DFT results

Calculations on the isolated Ta adatom on Ru(0001) at an A step (square microfacet) with transition-state theory on RPBE with PBEsol's prefactor (remark: the same calculation in r2SCAN+rVV10 missed its lab check on barriers; the prefactor is assumed, and may be tenfold off) yield a rate constant k(25 °C) per path for descent of the step by the exchange mechanism of 1.2e+07 s⁻¹, a rate constant k(100 °C) per path for descent of the step by the exchange mechanism of 1.4e+08 s⁻¹, a rate constant k(250 °C) per path for descent of the step by the exchange mechanism of 2.2e+09 s⁻¹ and a rate constant k(400 °C) per path for descent of the step by the exchange mechanism of 1e+10 s⁻¹.
With transition-state theory on PBEsol with r2SCAN+rVV10's prefactor, we obtain for a single Mg adatom at a close-packed step of Al(100) (remark: the same calculation in r2SCAN+rVV10 missed its lab check on barriers; the prefactor is assumed, and may be tenfold off) a rate constant k(25 °C) per path for descent of the step by the exchange mechanism of 68000 s⁻¹, a rate constant k(100 °C) per path for descent of the step by the exchange mechanism of 2.8e+06 s⁻¹, a rate constant k(250 °C) per path for descent of the step by the exchange mechanism of 1.9e+08 s⁻¹ and a rate constant k(400 °C) per path for descent of the step by the exchange mechanism of 2e+09 s⁻¹.
With transition-state theory on PBEsol, we obtain for the isolated Ti adatom on Zr(0001) at an A step (square microfacet) (remark: the same calculation in r2SCAN+rVV10 missed its lab check on barriers; functionals disagree on its spin; the prefactor is assumed, and may be tenfold off) a rate constant k(25 °C) per path for descent of the step by the exchange mechanism of 1.8e+07 s⁻¹, a rate constant k(100 °C) per path for descent of the step by the exchange mechanism of 2.2e+08 s⁻¹, a rate constant k(250 °C) per path for descent of the step by the exchange mechanism of 3.7e+09 s⁻¹ and a rate constant k(400 °C) per path for descent of the step by the exchange mechanism of 1.8e+10 s⁻¹.
Calculations on one adsorbed niobium atom at a step with a triangular microfacet (B type) on the (111) surface of iridium with transition-state theory on r2SCAN+rVV10 (remark: this method missed its lab check on barriers; the program warned about an electronic state; the prefactor is assumed, and may be tenfold off) yield a rate constant k(25 °C) per path for descent of the step by the exchange mechanism of 87000 s⁻¹, a rate constant k(100 °C) per path for descent of the step by the exchange mechanism of 2.9e+06 s⁻¹, a rate constant k(250 °C) per path for descent of the step by the exchange mechanism of 1.5e+08 s⁻¹ and a rate constant k(400 °C) per path for descent of the step by the exchange mechanism of 1.4e+09 s⁻¹.
With transition-state theory on RPBE, we obtain for a single Al adatom at a close-packed step of fcc Co(100) (remark: the same calculation in r2SCAN+rVV10 missed its lab check on barriers; the prefactor is assumed, and may be tenfold off) a rate constant k(25 °C) per path for descent of the step by the exchange mechanism of 100 s⁻¹, a rate constant k(100 °C) per path for descent of the step by the exchange mechanism of 14000 s⁻¹, a rate constant k(250 °C) per path for descent of the step by the exchange mechanism of 4.1e+06 s⁻¹ and a rate constant k(400 °C) per path for descent of the step by the exchange mechanism of 9.4e+07 s⁻¹.
With transition-state theory on RPBE with r2SCAN+rVV10's prefactor, we obtain for a single Al adatom at an A step (with a square microfacet) of Mg(0001) (remark: the same calculation in r2SCAN+rVV10 missed its lab check on barriers; the adatom is metastable, as it's lower once it enters or rearranges the surface; the prefactor is assumed, and may be tenfold off) a rate constant k(25 °C) per path for descent of the step by the exchange mechanism of 7.4e+10 s⁻¹.
Calculations on a single Nb adatom at a close-packed step on vicinal Pt(100) with transition-state theory on r2SCAN+rVV10 (remark: this method missed its lab check on barriers; the adatom is metastable, as it's lower once it enters or rearranges the surface; the program warned about an electronic state; the prefactor is assumed, and may be tenfold off) yield a rate constant k(25 °C) per path for descent of the step by the exchange mechanism of 9.2e+08 s⁻¹, a rate constant k(100 °C) per path for descent of the step by the exchange mechanism of 4.8e+09 s⁻¹, a rate constant k(250 °C) per path for descent of the step by the exchange mechanism of 3.2e+10 s⁻¹ and a rate constant k(400 °C) per path for descent of the step by the exchange mechanism of 9e+10 s⁻¹.